Calculated properties

formula; symmetry; case; theory; remark; result
SrBPO5; P31; -; r²SCAN; -; "cell parameter a 6.863 Å; c-axis length 6.823 Å"
MoCr4; I4/m; (100) surface, 9.7 Å film; DFT-LDA; -; density of electronic states g(E) within roughly 0.2 eV on either side of the Fermi level 1.019 states/eV per atom
(0001)-oriented Ni2Se3 surface; R-3c, #167; 5.2 Å thick film; GGA-PBEsol; -; work function φ 5.41 eV
Sn3CuO4; Amm2; sheet, 1 layer; rVV10; -; cleavage energy 0.41 J m-2
MoNb; -; (110) surface slab, approximately 9 Å thick, with Ta on the outermost Nb sites; BEEF-vdW; -; work function φ 4.75 eV
Li4H16As3PC4O12; P1, #1; -; r²SCAN+rVV10; -; formation enthalpy -1.10 eV/atom
FeKSSe; P2, #3; neutral missing S atom, 32-atom supercell; r²SCAN; -; "average nearest-neighbor outward relaxation at the defect site 0.395 Å; largest host-atom relaxation distance 0.444 Å"
Ba2LaO6Ta; C2/m, #12; -; MACE-MPA-0+D3(BJ) (machine-learned potential); -; bulk modulus B0 128 GPa
CoMoSi; F-43m, #216; -; GGA-PBEsol; -; "C12 164.0 GPa; C44 90.13 GPa; largest local magnetic moment (spin contribution) 0.313 μB; Poisson's ratio (Hill) 0.323; polycrystalline longitudinal elastic wave velocity vl 6.838 km s⁻¹; transverse acoustic velocity vT in polycrystalline form 3.497 km s⁻¹"
(010)-oriented Rh5Si3 surface; Pbam, #55; 10.1 Å thick film; r²SCAN; -; "average nearest-neighbor distance ⟨dNN⟩ 2.361 Å; height difference between the highest and lowest nuclei in the film 9.223 Å; minimum nearest-neighbour distance 2.300 Å"
Cr4Ga; I4/m, #87; -; TM; doubtful: it includes the strain energy of another functional's geometry; formation enthalpy -0.02 eV/atom
Mg5SeSrTe5; Cm, #8; -; r²SCAN; -; average volume per atom 27.1 Å³ per atom
C8Hf7Ti; C2/m, #12; neutral missing C atom (site 3 of 3), 32-atom supercell, elemental reference states; DFT-LDA; doubtful: it includes the strain energy of another functional's geometry; E_f 1.56 eV
PtAuGa2; Pmc21; -; GGA-PBEsol; -; bulk modulus B0 133 GPa
MnZn2O3; Cc; Se substituting for O (site 1 of 3), 1 in 18; PBEsol+DMFT; -; "largest persistent d-electron local moment in the paramagnet 4.828 μB; largest instantaneous d-shell moment m_inst 4.845 μB"
B2Ga2InSb5; Cm, #8; neutral Cu in an interstitial position, 30-atom supercell, elemental reference states; r²SCAN; doubtful: it includes the strain energy of another functional's geometry; E_f 1.78 eV
Cr3Si-type trimolybdenum silicide; -; -; PBEsol+DMFT; -; "largest persistent d-electron local moment in the paramagnet 0.077 μB; largest instantaneous d-shell moment m_inst 1.739 μB"
N5TaW4; P-6m2, #187; -; r²SCAN+SOC; doubtful: the cell's symmetry or starting geometry may have kept it from a lower structure; density of electronic states g(E) within roughly 0.4 eV on either side of the Fermi level 0.451 states/eV per atom
I2S2Zr; C2/m, #12; 2D form, 2 layers thick; HSE06+D3; -; conduction band minimum below the vacuum level 4.33 eV
montebrasite (AlHLiO5P); -; Pb atom occupying an Al lattice site (site 1 of 2), site fraction 1/4; r²SCAN; -; energy of substitution 7.86 eV
C3Mo2Zr2; R3m, #160; neutral missing Mo atom (3-fold site), 28-atom supercell; r²SCAN+D3(BJ)-ATM; -; density of electronic states g(E) within roughly 0.4 eV on either side of the Fermi level 0.475 states/eV per atom
SnGe4S2Te3; Cm; neutral Te vacancy (site 1 of 3), 30-atom cell, from the pure elements; DFT-LDA; -; E_f 2.16 eV
(110)-oriented Ag5Ga4 surface; I4/mmm, #139; 14.0 Å thick film; HSE; doubtful; density of electronic states g(E) within roughly 0.2 eV on either side of the Fermi level 0.270 states/eV per atom
SSb6Se3Te5; Cm, #8; 2D form, 2 layers thick; DFT-LDA; doubtful; valence band maximum below the vacuum level 5.15 eV
SrRh2Ga2; P4/nmm; (100) surface, 6.5 Å film; HSE; -; density of electronic states g(E) within roughly 0.2 eV on either side of the Fermi level 0.357 states/eV per atom
In3Se8TiZr3; R-3m, #166; neutral Ne in an interstitial position, 30-atom supercell; GGA-PBEsol; -; density of electronic states g(E) within roughly 0.4 eV on either side of the Fermi level 0.514 states/eV per atom
La3Ru2Sn7; P2/m, #10; Al atom occupying a Sn lattice site (site 2 of 4), site fraction 1/14; HSE; -; energy of substitution 0.31 eV
Fe2SnBiO6; R3; Ir substituting for Fe (3-fold site), 1 in 8; r²SCAN; not the ground state; energy of substitution 2.29 eV
BrCl5CsInPb; P1, #1; -; WC; doubtful: it includes the strain energy of another functional's geometry; mixing energy relative to CsPbInCl6 and CsPbInBr6 in the P312 structure -1.645 meV/atom
Bi3CuLa5; P6_3/mcm, #193; Ag atom occupying a Cu lattice site, site fraction 1/4; BLYP; doubtful: it includes the strain energy of another functional's geometry; energy of substitution -0.18 eV
Hf6InPb; P-6m2; -; r²SCAN; -; average volume per atom 21.8 Å³ per atom
Al3NiPtRh; P4mm, #99; Zn atom occupying an Al lattice site (next to 5 Al, 4 Ni and 4 Pt), site fraction 1/12; HSE; -; density of electronic states g(E) within roughly 0.4 eV on either side of the Fermi level 0.266 states/eV per atom